{"compound": "wurtzite GaN", "system": "complex formed by Ga-site Mn and Li in an interstitial position, charge 0, spin 5/2, about Cs symmetry, nucleus: Ga with 4 N at 1.90 to 2.02 Å and 1 Li at 2.33 Å, 3.42 Å from the atom with the most spin, mean of 2 alike", "method": "r²SCAN on HSE06 geometries", "remark": "the isotropic part lacks core polarization; in a test radical the isotropic part was over 25% off the all-electron value", "Fermi contact term for ⁶⁹Ga [MHz]": 15.5, "dipolar hyperfine coupling T(⁶⁹Ga) (A∥ = A_iso + 2T) [MHz]": 0.71}